- AlBN2 in P-6m2, at a pressure of 2 GPa: GW (G0W0@LDA) theoretical minimum direct energy gap 3.660 eV
- HfZr3Ti2N6 in Amm2, +3% biaxial strain in the (001) plane: DFT-PBEsol average DOS within approximately ±0.4 eV of the Fermi level 0.396 states/eV per atom, strain energy per atom 36.17 meV/atom, average in-plane normal stress (+ tensile, − compressive) 16.23 GPa